First-principles data

r2SCAN+rVV10 run on La6P3Se2S in C2/m, monoclinic finished: atomic volume = 27.4 Å³ per atom
DFT-r2SCAN run on Ir2WNb in Pmmm, orthorhombic finished: CIELAB lightness L* = 80, a* = -4, CIE b* = -1, C* (CIELAB color) = 4